First-principles data

[rev-vdW-DF2 with spin-orbit coupling] bilayer of α-In2Se3-type In2Te3 (fourfold side down) on α-In2Se3-type In2Te3 (fourfold side up) in AcBbA CbBaC stacking, anion positions in capital letters, lowest atomic plane first (remark: not checked against measurements): valence band maximum relative to the vacuum above (at Γ) = -5.463 eV, share of the valence band maximum on layer 1 from the bottom = 50 %, share of the valence band maximum on layer 2 from the bottom = 50 %, conduction band minimum relative to the vacuum above (at Γ) = -5.198 eV, share of the conduction band minimum on layer 1 from the bottom = 50 %, share of the conduction band minimum on layer 2 from the bottom = 50 %
[PBEsol] F segregant at the Σ11 (332)[1-10] STGB in fcc Cu, A = 1.20 nm² per solute (remark: the same calculation in r2SCAN missed its lab check): segregation energy from a substitutional site in bulk Cu (negative if bound) (most stable site) = -0.77 eV
[ωB97M-V//r2SCAN+rVV10] chlorinated monoclinic HfO2(-111), with 9.2 Cl per nm², ligand transfer Cl* + H(Me2amd) → Me2amd* + HCl (Me2amd = N,N'-dimethylacetamidinate), which hands Me2amd to a top Hf atom (originally bonded to 4 O and 3 Cl), 1.31 nm² cell (remark: not checked against measurements; a far lower form of the product probably exists; a surface atom is also pulled from its site; includes a rearrangement after desorption; includes the strain of a crowded layer; the product has a lower form): desorption energy of the gaseous product = -0.15 eV
[r2SCAN+rVV10//rev-vdW-DF2] adsorbed HCOOH splitting into adsorbed HCO and OH on Mo(321) predosed with 1.2 PhEt per nm², 1.67 nm² cell, PhEt: ethylbenzene (remark: the same calculation in rev-vdW-DF2 missed its lab check on clean surfaces' barriers; any barrier to entering the layer is left out): energy of the transition state relative to the gas-phase reactant = -1.82 eV
[HSE06 on r2SCAN geometries] amorphous In-Zn oxide (In:Zn = 1:2), Zn atom (bonded to 4 O at 1.91 to 2.09 Å), defect-free, quenched sample 3 (remark: such values missed their lab check; a learned potential made the glass): quadrupole coupling C_Q of ⁶⁷Zn = 26.8 MHz
[BEEF-vdW on rev-vdW-DF2 geometries] adsorbate-free β-phase Ga2O3(010), ordered monolayer of the thiol C4H10S (R-SH → RS* + H*, R = butyl, H* on a surface anion), molecules packed at 2.91 per nm², 2 to a cell (remark: this kind of calculation missed its lab check; such changes were mostly too negative): change in work function on coating (the step in the vacuum level, with no band bending) = -1.08 eV
[RPBE//rev-vdW-DF2] the reaction Ni(PF3)4* → Ni(PF3)3* + PF3* on Al/Ni-terminated NiAl(110) precovered with 21.9 Ni per nm², 1.64 nm² cell (remark: may include the slab's own magnetism; the program warned about an electronic state; only an estimate, as no saddle converged; further bonds break past the saddle; the reactant is unbound in this method, so this means little): activation barrier from the adsorbed reactant = 1.39 eV
[ωB97M-V/SMD//B3LYP-D4] aqueous cleavage of the Si-Si bond of SiH2-Si on an edge of a ten-atom cage cut from silicon and capped with H, as on a (100) face (a cluster model of silicon) by acid hydrolysis with H3O⁺, direct mechanism with no adduct intermediate, 3 additional explicit waters, etchant concentration 1 mol/L (remark: this method missed its lab check; the change with temperature is unreliable; probably too high, as the hydronium must stay beside the bond): Gibbs energy barrier at 80 °C (largest rise from the reactants or any minimum reached first) = 181.0 kJ/mol, log10 of the Eyring rate per bond in s⁻¹ (80 °C, 1 mol/L of etchant) = -13.9, Gibbs energy barrier at 160 °C (largest rise from the reactants or any minimum reached first) = 196.6 kJ/mol, log10 of the Eyring rate per bond in s⁻¹ (160 °C, 1 mol/L of etchant) = -10.8
[LAK on r2SCAN geometries] amorphous In-Ga-Zn oxide (In:Ga:Zn = 10:1:1), O atom (bonded to 4 In; 3.52 Å from the defect) at interstitial H (charge +1; as a hydroxyl; nearest metals Ga at 2.4 Å, In at 2.6 Å, In at 2.8 Å, In at 2.9 Å and Zn at 3.2 Å) (remark: such values missed their lab check; a learned potential made the glass; includes a lasting rearrangement of the glass): quadrupole coupling C_Q of ¹⁷O = 3.32 MHz
[r2SCAN] rock-salt TiC (Fm-3m), Nb on Ti's site (remark: not checked against measurements): relaxation volume = 2.4 Å³, slope of the formation energy with tensile biaxial strain in the (001) plane = -60 meV/%, slope of the formation energy with tensile strain under uniaxial stress along [100] = -24 meV/%
[LAK with a full core hole on r2SCAN geometries] amorphous In2O3, O atom (neighbours In at 2.07 Å (which has 5 O), In at 2.08 Å (5 O), In at 2.22 Å (6 O)), defect-free, quenched sample 7, 1 eV broadening, energy scale calibrated to ZnO's measured peak (remark: not checked against measurements; a learned potential made the glass): peak cross-section of the O K-edge absorption (1st of 2 peaks) = 0.86 Mb, peak cross-section of the O K-edge absorption (2nd of 2 peaks) = 0.88 Mb
[DD-PBE0 on HSE06 geometries] low quartz (silicon(IV) oxide), Sn dopant on a Si site next to a Sn dopant on a Si site (SnSi–SnSi), charge -1, spin 1/2, about C1 symmetry, nucleus: O with 1 Si at 1.59 Å and 1 Sn at 1.95 Å, 3.57 Å from the atom with the most spin (remark: a lower, rearranged state exists): isotropic ¹⁷O hyperfine coupling a = -85.3 MHz, axial ¹⁷O hyperfine coupling b (A∥ = a + 2b) = -6.03 MHz, quadrupole coupling eQVzz/h of ¹⁷O = -5.24 MHz, net spin on the atom (in its Voronoi cell) = 0.059 electrons
[r2SCAN] amorphous Ga-Zn oxide (Ga:Zn = 1:1), Ga atom (bonded to 4 O; 3.10 Å from the defect) at interstitial H (charge +1; as a hydroxyl; nearest metals Zn at 2.4 Å, Zn at 2.5 Å, Zn at 2.5 Å, Ga at 3.0 Å and Zn at 3.0 Å) (remark: not checked against measurements; a learned potential made the glass; without the cell's charged background, about 0.2 eV higher per unit of positive charge; with the core hole its sign may differ): initial-state Ga 1s binding-energy shift (relative to its element's mean in the defect-free film) = -0.47 eV, initial-state Ga 1s binding-energy shift (relative to the same atom without the defect) = 0.17 eV
[HSE06 at r2SCAN's lattice] rutile tin(IV) oxide (P42/mnm, tetragonal), H interstitial next to a Ga dopant on a Sn site (H_i–Ga_Sn), defect charge 0, Cs point symmetry: bond length H-O (at the defect) = 0.977 Å, distance H···O (to the nearest acceptor that the defect's H faces) = 2.169 Å
[r2SCAN molecular dynamics] bare tetragonal SrTiO3(001), SrO-ended, recoil ejection of O from the surface, kick along the outward normal to the O atom, which has 1 O-Ti and 4 O-Sr bonds to the surface and is outermost, 1.21 nm² cell at 0 K, one trajectory after a recoil of 10.05 eV (remark: the fragment may still share charge with the slab where its flight was stopped): rise of the O (at 45.57 fs) = 3.57 Å, rise of the O (at 53.79 fs) = 4.02 Å
[harmonic transition-state theory on RPBE//rev-vdW-DF2] HCHO(a) → CH2(a) + O(a) on Ru(0001) precovered with 2.9 trimethylenemethane/nm², 1.02 nm² cell, tmm: trimethylenemethane (remark: the reactant is unbound in this method, so this means little): log10 of the forward rate constant in s⁻¹ (200 °C) = 1.4, log10 of the forward rate constant in s⁻¹ (300 °C) = 3.4, log10 of the forward rate constant in s⁻¹ (400 °C) = 4.9
[ωB97M-V/SMD//B3LYP-D4] the aqueous oxidation of the Si-Si bond of Si(SiH3)(OH)2-SiH3 (a cluster model of silicon) by ClO⁻, 3 further explicit waters, etchant at 1 mol/L, one-step oxidation (remark: this method missed its lab check): Gibbs energy of the reactant complex relative to the separated reactants (25 °C) = 12.0 kJ/mol, Gibbs energy of the transition state relative to the separated reactants (2 Si-O bonds form, Si-Si breaks and O-Cl breaks, 25 °C) = 39.6 kJ/mol, Gibbs energy of the product complex relative to the separated reactants (25 °C) = -516.8 kJ/mol
[r2SCAN] sulfur-doped P6₃mc ZnO with 1.39% substitution on the oxygen sublattice (5.9×10²⁰ dopant atoms/cm³), neutral dopants on a regular lattice, r2SCAN cell of the dopant-free crystal, SOC off (remark: not checked against measurements): dopant scattering potential for electrons (rms matrix element times cell volume, between states 0.40 Å⁻¹ apart and 0.54 eV from the band edge) = 44 eV Å³
[r2SCAN] MoN (molybdenum mononitride) (Pnma, orthorhombic), C interstitial (C_i), another low-energy site, C kicks out an N and takes its site, C next to 1 N, host N displaced off lattice sites, 0.52 Å from the nearest ideal N site: Bader charge of C = -0.22 e, Bader volume of C = 7.0 Å³
[HSE06] hexagonal gallium mononitride, native N interstitial next to a Sc dopant on a Ga site (N_i–Sc_Ga), charge +2, spin 1/2, about Cs symmetry, nucleus: N with 1 N at 1.18 Å, 1 Ga at 2.04 Å and 1 Sc at 2.37 Å, part of the defect and with the most spin, mean of 2 alike: principal ¹⁴N hyperfine value (smallest in size) = -9.42 MHz, principal ¹⁴N hyperfine value (middle in size) = -9.64 MHz, principal ¹⁴N hyperfine value (largest in size) = 55.9 MHz, core-polarization part of the isotropic ¹⁴N hyperfine coupling = -20.8 MHz
[ωB97M-V//ωB97X-D3(BJ)] gas-phase reaction Pt(CH3)2(COD) + SiH(CH3)3 → PtH(CH3)(COD) + Si(CH3)4, cod: 1,5-cyclooctadiene (remark: not checked against measurements; part of the path wasn't followed, so the barrier may be higher): transition-state enthalpy at 298 K (relative to the separated reactants, singlet path, step 1 of 2) = 61.8 kJ/mol
[r2SCAN] Al3Ni2 (P-3m1, trigonal), (01-12) slab, Ni2Al3-type structure, 15.9 Å relaxed slab in a 1×1 cell, cleaved where adjacent planes are 1.83 Å apart, Ni and Al exposed on both sides, for the Ni 0.20 Å below the outermost atomic position (remark: the indices depend on the axes' setting, which may be turned 180° about c from the usual one): outward displacement from the bulk site = -0.11 Å, lateral displacement from the bulk site = 0.08 Å, Bader charge = -2.37 e, shortest Ni-Al distance = 2.4 Å
[HSE06 on r2SCAN geometries] amorphous In-Zn-O with In:Zn = 2:1, In atom (bonded to 6 O at 2.08 to 2.40 Å), sample 3, generated by quenching, no defect introduced (remark: such values missed their lab check, which had only other elements; a learned potential made the glass): quadrupole coupling C_Q of ¹¹⁵In = -144 MHz
[r2SCAN] GaSb (gallium(III) antimonide) (F-43m, cubic), uniaxial tension along [111] superimposed on a constant hydrostatic tensile stress of 2 GPa, other stress components relaxed, stress and strain relative to the hydrostatic state (remark: on a k-mesh that may miss the band edges): theoretical band gap (at 12.5% tensile strain) = 0.00 eV, theoretical band gap (at 13.8% tensile strain) = 0.00 eV, theoretical band gap (at 15% tensile strain) = 0.00 eV, theoretical band gap (at 15.6% tensile strain) = 0.00 eV, theoretical band gap (at 16.2% tensile strain) = 0.00 eV, theoretical band gap (at 17.5% tensile strain) = 0.00 eV
[rev-vdW-DF2] reaction TiCpCl2* → TiCpCl* + Cl* on Si/Ti-terminated C54-TiSi2(131) (axes a < b < c): Ti-Cl distance in the transition state (breaking bond) = 3.76 Å, magnitude of the transition state's imaginary frequency (rigid slab) = 44 cm-1, net Bader charge on the adsorbate in the transition state = -0.30 e, zero-point correction to the forward barrier = -0.02 eV
[TASK on r2SCAN geometries] hydrogen-doped P6₃mc ZnO with 1.39% substitution on the oxygen sublattice (5.9×10²⁰ dopant atoms/cm³), neutral dopants on a regular lattice, r2SCAN cell of the dopant-free crystal, SOC off (remark: not checked against measurements): dopant scattering potential for electrons (rms matrix element times cell volume, between states 0.40 Å⁻¹ apart and 0.54 eV from the band edge) = 110 eV Å³
[detailed balance with unit sticking on r2SCAN+rVV10//rev-vdW-DF2] c-C(CH3)(SiI3)CHCHCHCH adsorbed on HfSi(210) with Si termination (cell axes b < c < a) (remark: the same calculation in rev-vdW-DF2 missed its lab check on binding energies; an adsorbate has partly split; some starts fell apart, so it may be short-lived): log10 of the desorption rate constant in s⁻¹ (200 °C) = -6.6, log10 of the desorption rate constant in s⁻¹ (300 °C) = -2.2, log10 of the desorption rate constant in s⁻¹ (400 °C) = 0.8
[RPBE//rev-vdW-DF2] BH2 on the (211) surface of rhodium precovered with 10.3 boron atoms per nm², supercell area of 1.07 nm² (remark: the same calculation in rev-vdW-DF2 missed its lab check on clean surfaces): formation energy (against BH3(g) and H2(g)) = -1.83 eV, change in adsorption energy from the clean surface (positive if weaker) = 0.24 eV
[r2SCAN+rVV10] perovskite-type CaTiO3/CaZrO3 superlattice with (111) interfaces, periodic 1/1 stack of cation planes, vanishing stress tensor, sp. gr. P21/c (remark: not checked against measurements): largest displacement of O from its ideal site = 0.55 Å
[r2SCAN-D4/SMD//B3LYP-D4] the aqueous cleavage of the Si-Si bond of SiH2(SiH3)-SiH3 (a cluster model of silicon) by HF, 4 further explicit waters, etchant at 1 mol/L, direct path with no adduct (remark: this method missed its lab check): Gibbs energy barrier at 25 °C (largest rise from the reactants or any minimum reached first) = 106.0 kJ/mol, log10 of the Eyring rate per bond in s⁻¹ (25 °C, 1 mol/L of etchant) = -5.8
[r2SCAN] amorphous In-Ga-O with In:Ga = 1:5, O atom (bonded to 3 Ga; 2.98 Å from the defect) at interstitial H (charge -1; as a hydroxyl; nearest metals Ga at 2.2 Å, Ga at 2.4 Å, In at 2.7 Å, In at 3.0 Å and Ga at 3.2 Å) (remark: such values missed their lab check; a learned potential made the glass; metals trap two of the electrons, and in HSE06 such forms are almost never as stable as charge +1; includes a lasting rearrangement of the glass; the sign means little, as η is near 1): quadrupole coupling C_Q of ¹⁷O = -5.04 MHz, field-gradient asymmetry η = 0.96
[r2SCAN] Ga_Hf near the a-HfO2/a-InGaZn4O7 interface, z = 6.0 Å into a-HfO2 (z = 0 at interface 2), bonding neighbors: 6 O (remark: one site in one model; shallow levels aren't counted): stable charge with the Fermi level at the VBM of amorphous InGaZn4O7 = 1 e, stable charge with the Fermi level at the CBM of amorphous InGaZn4O7 = -1 e